First-principles data

PET-OMAD-S+D3(BJ) (machine-learned potential) run on rhombohedral IrAuS2 (R-3m, No. 166), -1% [0001] uniaxial strain finished: energy relative to the unstrained cell = 1.497 meV/atom, uniaxial stress, positive in tension = -2.607 GPa
r2SCAN-L run on tetragonal ZrBaO3 (I4/mcm, No. 140), +1.5% equibiaxial strain in (001) (remark: doubtful) finished: energy relative to the unstrained cell = 5.522 meV/atom, mean in-plane stress, positive in tension = 4.505 GPa
GGA-PBEsol run on B1 AlN, -3.6% (001) biaxial strain, out-of-plane dimension fixed finished: energy relative to the unstrained cell = 47.26 meV/atom, mean in-plane stress, positive in tension = -28.08 GPa
r2SCAN meta-GGA run on tetragonal Ca4AsSeSCl (I-4m2, No. 119), -1% [100] uniaxial strain finished: energy relative to the unstrained cell = 0.903 meV/atom, uniaxial stress, positive in tension = -1.169 GPa
rVV10 run on orthorhombic BrCl (Cmcm, No. 63), +0.5% equibiaxial strain in (100) (remark: doubtful: it relaxed to a cell whose proportions differ from the given one's by over 8%) finished: energy relative to the unstrained cell = 0.163 meV/atom, mean in-plane stress, positive in tension = 0.209 GPa
GGA-PBEsol run on monoclinic NbLaBa2O6 (C2/m, No. 12), +2% [100] uniaxial strain finished: energy relative to the unstrained cell = 2.918 meV/atom, uniaxial stress, positive in tension = 2.921 GPa
GGA-PBEsol run on monoclinic BiScO3 (Cc, No. 9), +3% (001) biaxial strain, out-of-plane dimension fixed finished: energy relative to the unstrained cell = 14.43 meV/atom, mean in-plane stress, positive in tension = 5.375 GPa
r2SCAN meta-GGA run on orthorhombic Ga2BP3 (Cmc21, No. 36), +1.5% axial strain along [010] at fixed cross-section finished: energy relative to the unstrained cell = 2.670 meV/atom, uniaxial stress, positive in tension = 3.314 GPa
r2SCAN meta-GGA run on orthorhombic Ga3InNP2As (Pmm2, No. 25), +3% equibiaxial strain in (001) finished: energy relative to the unstrained cell = 14.30 meV/atom, mean in-plane stress, positive in tension = 3.786 GPa
r2SCAN meta-GGA run on Li2MgBr4 (Cmmm), +0.75% shear strain between [100] and [001] finished: energy relative to the unstrained cell = 0.043 meV/atom, shear stress = 0.078 GPa
r2SCAN meta-GGA run on triclinic Au2HPS4 (P1, No. 1), +3% (001) biaxial strain, out-of-plane dimension fixed finished: energy relative to the unstrained cell = 2.135 meV/atom, mean in-plane stress, positive in tension = 0.439 GPa
r2SCAN+D3(BJ) run on CdI2-type HfSe2, +0.8% [1-100] uniaxial strain finished: energy relative to the unstrained cell = 0.593 meV/atom, uniaxial stress, positive in tension = 0.943 GPa
PET-OMat-S (machine-learned potential) run on NbZn2Ga (P4/mmm), -1.5% uniaxial strain along [100] finished: energy relative to the unstrained cell = 1.937 meV/atom, uniaxial stress, positive in tension = -2.629 GPa
GGA-PBEsol run on tetragonal zircon VBiO4, +3% [001] uniaxial strain finished: energy relative to the unstrained cell = 7.793 meV/atom, uniaxial stress, positive in tension = 5.750 GPa
GGA-PBEsol run on monoclinic ZrRb2Cl2I4 (C2/m, No. 12), +1% equibiaxial strain in (001) finished: energy relative to the unstrained cell = 0.636 meV/atom, mean in-plane stress, positive in tension = 0.268 GPa
HSE06 hybrid DFT run on Sn3Si7 (I-4m2), -3% uniaxial strain along [110] finished: energy relative to the unstrained cell = 6.463 meV/atom, uniaxial stress, positive in tension = -2.791 GPa
GGA-PBEsol run on chalcopyrite ZnGeAs2 (I-42d), -2% uniaxial strain along [100] finished: energy relative to the unstrained cell = 1.999 meV/atom, uniaxial stress, positive in tension = -1.405 GPa
GGA-PBEsol run on trigonal ordered Mg0.5Zn0.5O (P3m1, No. 156), -1% equibiaxial strain in (0001) finished: energy relative to the unstrained cell = 1.777 meV/atom, mean in-plane stress, positive in tension = -2.067 GPa
GGA-PBEsol run on chalcopyrite InAgTe2, +2.25% axial strain along [110] at fixed cross-section finished: energy relative to the unstrained cell = 3.400 meV/atom, uniaxial stress, positive in tension = 1.448 GPa
r2SCAN meta-GGA run on Au2HgSiS3Te (Cm), +2.25% biaxial strain in the (001) plane finished: energy relative to the unstrained cell = 2.224 meV/atom, mean in-plane stress, positive in tension = 0.568 GPa
HISS run on orthorhombic InAg2 (Cmcm, No. 63), +1.5% equibiaxial strain in (001) (remark: doubtful) finished: energy relative to the unstrained cell = 3.444 meV/atom
GGA-PBEsol run on monoclinic ordered In0.25Ga0.25Al0.5P (Cm, No. 8), -1.5% equibiaxial strain in (001) finished: energy relative to the unstrained cell = 4.337 meV/atom, mean in-plane stress, positive in tension = -2.181 GPa
r2SCAN+D3(BJ) run on WMoS4 (P-6m2), -2% uniaxial strain along [11-20] finished: energy relative to the unstrained cell = 5.591 meV/atom, uniaxial stress, positive in tension = -4.990 GPa
DFT-LDA run on tetragonal Sn4PtIr (P4/mmm, No. 123), +1.6% equibiaxial strain in (001) (remark: doubtful) finished: energy relative to the unstrained cell = 4.203 meV/atom